HSE06+SOC gives the In0.9375Al0.0625As0.875Sb0.125–In0.5Al0.5As0.5625Sb0.4375 heterointerface, strained to GaSb (001) a conduction band offset ΔEc (positive if lower in In0.9375Al0.0625As0.875Sb0.125) of 0.742 eV, a valence band offset ΔEv (positive if lower in In0.5Al0.5As0.5625Sb0.4375) of -0.00161 eV, a computed band gap of In0.9375Al0.0625As0.875Sb0.125 of 0.250 eV and a computed band gap of In0.5Al0.5As0.5625Sb0.4375 of 0.990 eV. r²SCAN+rVV10 predicts that Fd-3m C(110) on Pnma SrH2(100) has a shortest distance across the interface of 1.11 Å.